| compound | symmetry | case | method | result |
|---|---|---|---|---|
| K₄H₂ClBr | #10 | -1.5% biaxial strain in the (001) plane | DFT-HSE06 | a 7.396 Å; b-axis length 4.267 Å; c lattice constant 7.618 Å; D_calc 1.998 g/cc; average distance from each atom to its closest neighbor 2.983 Å; shortest center-to-vertex distance in the K coordination polyhedron 2.910 Å |
| LaPt₄Pd | #216 | - | DFT-r2SCAN | a 7.593 Å; D_calc 15.56 g/cc; average distance from each atom to its closest neighbor 2.833 Å |
| InGaAl₄P₂As₄ | #8 | - | DFT-r2SCAN | a 6.951 Å; b-axis length 12.03 Å; c lattice constant 6.950 Å; D_calc 3.961 g/cc; average distance from each atom to its closest neighbor 2.413 Å; angle between the a and c axes of the conventional cell 109.3 degrees |
| TiTa₂B₄ | #71 | - | DFT-r2SCAN | a 3.098 Å; b-axis length 3.272 Å; c lattice constant 13.93 Å; D_calc 10.65 g/cc; average distance from each atom to its closest neighbor 2.035 Å |
| Ca3As2P | P-62m | -0.75% uniaxial strain along [0001] | DFT-r2SCAN | a 7.790 Å; c lattice constant 5.804 Å; D_calc 3.278 g/cc; average distance from each atom to its closest neighbor 2.701 Å; shortest center-to-vertex distance in the As coordination polyhedron 2.539 Å; longest As–neighbour distance in the first coordination sphere 2.539 Å |
| HfTiVN₃ | #44 | - | DFT-PBEsol | a 3.026 Å; b-axis length 4.283 Å; c lattice constant 9.105 Å; D_calc 8.988 g/cc; average distance from each atom to its closest neighbor 2.092 Å |
| HfNbMo2N4 | P3m1 | - | DFT-r2SCAN | a 2.969 Å; c lattice constant 11.07 Å; D_calc 10.21 g/cc; average distance from each atom to its closest neighbor 2.169 Å |
| MgZnSSe | #25 | - | DFT-r2SCAN | a 3.981 Å; b-axis length 4.016 Å; c lattice constant 5.678 Å; D_calc 3.671 g/cc; average distance from each atom to its closest neighbor 2.412 Å; shortest center-to-vertex distance in the Se coordination polyhedron 2.452 Å |
| Cd₃Zn₃S₂Te₄ | #8 | - | DFT-HSE06 | a 22.56 Å; b-axis length 4.314 Å; c lattice constant 7.089 Å; D_calc 5.333 g/cc; average distance from each atom to its closest neighbor 2.550 Å; angle between the a and c axes of the conventional cell 90.08 degrees |
| Nb₂W₃C₂N₃ | #187 | - | DFT-r2SCAN | a 2.928 Å; c lattice constant 14.29 Å; D_calc 12.57 g/cc; average distance from each atom to its closest neighbor 2.180 Å |
| LaRh₂Zn₃ | #191 | - | DFT-r2SCAN | a 5.421 Å; c lattice constant 4.110 Å; D_calc 8.586 g/cc; average distance from each atom to its closest neighbor 2.674 Å |
| Mg2Cd3Se5 | I-4m2 | -0.5% biaxial strain in the (001) plane | DFT-r2SCAN | a 4.271 Å; c lattice constant 30.38 Å; D_calc 4.679 g/cc; average distance from each atom to its closest neighbor 2.605 Å; shortest center-to-vertex distance in the Cd coordination polyhedron 2.648 Å; longest Cd–neighbour distance in the first coordination sphere 2.653 Å |